DFT results

Formula, Space group, Theory, Density ρ [g/cm3], Energy above the convex hull of competing phases [meV per atom], E_coh [eV atom⁻¹]
Cs2TiOF4, P4mm, r2SCAN+rVV10, 3.99, -8, 5.01